When vacancy-ordered double perovskite Cs₂I₆Pt (biaxially strained by +2.4% in the (001) plane, cell otherwise fixed) is calculated with r2SCAN, the energy relative to the unstrained structure is 2.972 meV/atom and the average in-plane stress (σxx + σyy)/2 (tensile > 0) is 0.460 GPa.
When trigonal F₆GeK₂ (-1% strain applied along the [0001] axis) is calculated with MACE-MPA-0+D3(BJ) (machine-learned potential), the energy relative to the unstrained structure is 0.228 meV/atom and the σ (uniaxial, tension positive) is -0.528 GPa.
When C₂MoSi (P3m1, trigonal) (-1.5% strain applied along the [0001] axis) is calculated with PET-OMat-S (machine-learned potential), the energy relative to the unstrained structure is 2.969 meV/atom and the σ (uniaxial, tension positive) is -5.191 GPa.
When AlGa₂N₄Y (Pm, monoclinic) ((001) biaxial strain, ε = -1.6%) is calculated with PBEsol, the energy relative to the unstrained structure is 5.491 meV/atom and the average in-plane stress (σxx + σyy)/2 (tensile > 0) is -4.165 GPa.
When WMoO6 (P4/nmm) (-0.5% biaxial strain in the (001) plane) is calculated with r2SCAN, the energy relative to the unstrained structure is 0.952 meV/atom and the average in-plane stress (σxx + σyy)/2 (tensile > 0) is -2.031 GPa.
When MgO₅SiSn (Amm2, orthorhombic) (+2.4% strain applied along the [001] axis) is calculated with rigid-ion Morse (force field), the energy relative to the unstrained structure is 3.139 meV/atom and the σ (uniaxial, tension positive) is 3.589 GPa.
When ordered CrW₀.₅Mo₀.₅N₂ (P3m1, trigonal) ((0001) biaxial strain, ε = +1.6%) is calculated with PET-OMAD-S (machine-learned potential), the energy relative to the unstrained structure is 8.908 meV/atom and the average in-plane stress (σxx + σyy)/2 (tensile > 0) is 9.752 GPa.
When 3C-CSi (F4̄3m, cubic) (+1.5% strain applied along the [110] axis) is calculated with Vashishta (force field), the energy relative to the unstrained structure is 2.361 meV/atom and the σ (uniaxial, tension positive) is 4.834 GPa.
We ran r2SCAN on 2H-GaSb ((101̄0) biaxial strain, ε = -1%) and found that its energy relative to the unstrained structure is 2.237 meV/atom and its average in-plane stress (σxx + σyy)/2 (tensile > 0) is -1.220 GPa.
When Al₆CoNi₅ (P2/m, monoclinic) ((001) biaxial strain, ε = -1.6%) is calculated with EAM (force field), the energy relative to the unstrained structure is 4.671 meV/atom and the average in-plane stress (σxx + σyy)/2 (tensile > 0) is -4.147 GPa.
When NiPV (F4̄3m, cubic) (+3.6% shear deformation between [001] and [110]) is calculated with SevenNet-l3i5 (machine-learned potential), the energy relative to the unstrained structure is -0.600 meV/atom and the σ_shear is -0.400 GPa.
When a sheet of SnGePCl (+1.5% biaxial strain in its plane) is calculated with LAK, the energy relative to the unstrained structure is 1.899 meV/atom and the average in-plane stress (tensile positive) is 0.800 N/m.
When ordered HgS₀.₂₅Se₀.₇₅ (P3m1, trigonal) (biaxially strained by +2.4% in the (0001) plane, cell otherwise fixed) is calculated with AM05, the energy relative to the unstrained structure is 14.82 meV/atom and the average in-plane stress (σxx + σyy)/2 (tensile > 0) is 3.306 GPa.
When ordered Hf₀.₅Zr₀.₅O₂ (Pc, monoclinic) ((001) biaxial strain, ε = +1.5%) is calculated with PET-OMat-S+D3(BJ) (machine-learned potential), the energy relative to the unstrained structure is 6.378 meV/atom and the average in-plane stress (σxx + σyy)/2 (tensile > 0) is 5.815 GPa.
We ran PBEsol on ordered FeGe₀.₂₅Si₀.₇₅ (R3, rhombohedral) ((0001) biaxial strain, ε = +2%) and found that its energy relative to the unstrained structure is 12.29 meV/atom and its average in-plane stress (σxx + σyy)/2 (tensile > 0) is 8.576 GPa.
When CoMgO₂ (Cm, monoclinic) ((100) biaxial strain, ε = +0.5%) is calculated with rigid-ion Morse (force field), the energy relative to the unstrained structure is 0.223 meV/atom and the average in-plane stress (σxx + σyy)/2 (tensile > 0) is 0.599 GPa.
We ran r2SCAN on ordered NbWAs₁.₅P₂.₅ (Cm, monoclinic) (-2% strain applied along the [010] axis) and found that its energy relative to the unstrained structure is 4.509 meV/atom and its σ (uniaxial, tension positive) is -4.780 GPa.
When AlFeLa₂O₆ (R3̄, rhombohedral) (-4.5% strain applied along the [0001] axis) is calculated with SevenNet-0 (machine-learned potential), the energy relative to the unstrained structure is 18.18 meV/atom and the σ (uniaxial, tension positive) is -11.01 GPa.
When SrCaTi2O6 (I-42m) (+0.5% uniaxial strain along [110]) is calculated with r2SCAN, the energy relative to the unstrained structure is 0.201 meV/atom and the σ (uniaxial, tension positive) is 1.357 GPa.
We ran r2SCAN on ordered Mg₀.₂₅Zn₀.₂₅Cd₀.₅O (Cmc2₁, orthorhombic) (biaxially strained by -3.6% in the (010) plane, cell otherwise fixed) (remark: doubtful) and found that its energy relative to the unstrained structure is 30.87 meV/atom.
When GeO₅Y₂ (C2/c, monoclinic) ((001) biaxial strain, ε = +1.6%) is calculated with PET-OMAD-S (machine-learned potential), the energy relative to the unstrained structure is 4.395 meV/atom and the average in-plane stress (σxx + σyy)/2 (tensile > 0) is 3.096 GPa.
When ordered Ga₀.₅Al₀.₅Sb (C2/m, monoclinic) ((001) biaxial strain, ε = -2%) is calculated with PBE (remark: doubtful), the energy relative to the unstrained structure is 7.170 meV/atom.
When a two-dimensional (2D) nanosheet of MoS₂ (ΔL/L0 = +1.6% along the in-plane direction orthogonal to a shortest lattice vector, other dimensions clamped) is calculated with GFN1-xTB (tight binding), the energy relative to the unstrained structure is 2.051 meV/atom and the uniaxial stress as force per unit width (positive for tension) is 1.300 N/m.
We ran r2SCAN+D3(BJ) on HfS₂Se₂Sn (P3m1, trigonal) (-2.25% strain applied along the [112̄0] axis) and found that its energy relative to the unstrained structure is 4.945 meV/atom and its σ (uniaxial, tension positive) is -2.938 GPa.
We ran PBEsol on InGa2AlO6 (Cm) (+3% uniaxial strain along [010], other dimensions held) and found that its energy relative to the unstrained structure is 9.002 meV/atom and its σ (uniaxial, tension positive) is 8.432 GPa.
We ran PET-OMAD-S (machine-learned potential) on ZrTiO4 (Cmmm) (+1.5% shear strain between [100] and [010]) and found that its energy relative to the unstrained structure is 0.308 meV/atom and its σ_shear is 0.578 GPa.
When Ag (-3% strain applied along the [110] axis) is calculated with MACE-MPA-0 (machine-learned potential), the energy relative to the unstrained structure is 4.639 meV/atom and the σ (uniaxial, tension positive) is -2.962 GPa.
We ran PET-OMat-S (machine-learned potential) on CGe₃Si₂ (P3m1, trigonal) (biaxially strained by +2% in the (112̄0) plane, cell otherwise fixed) and found that its energy relative to the unstrained structure is 9.177 meV/atom and its average in-plane stress (σxx + σyy)/2 (tensile > 0) is 3.763 GPa.
When AlInO₅Zn₂ (P6₃/mmc, hexagonal) ((0001) biaxial strain, ε = +1%) is calculated with r2SCAN+rVV10, the energy relative to the unstrained structure is 2.004 meV/atom and the average in-plane stress (σxx + σyy)/2 (tensile > 0) is 2.839 GPa.
When Mo₂ReS₈Zr (P3m1, trigonal) (biaxially strained by +2.4% in the (0001) plane, cell otherwise fixed) is calculated with PBE+D3(BJ), the energy relative to the unstrained structure is 14.56 meV/atom and the average in-plane stress (σxx + σyy)/2 (tensile > 0) is 5.469 GPa.
We ran MACE-MPA-0 (machine-learned potential) on Al₆FeMo (C2/m, monoclinic) ((100) biaxial strain, ε = +1.2%) and found that its energy relative to the unstrained structure is 3.534 meV/atom and its average in-plane stress (σxx + σyy)/2 (tensile > 0) is 3.237 GPa.
When Al8AsP3Sb4 (R3m) (+2% uniaxial strain along [11-20]) is calculated with SevenNet-0 (machine-learned potential), the energy relative to the unstrained structure is 1.899 meV/atom and the σ (uniaxial, tension positive) is 1.204 GPa.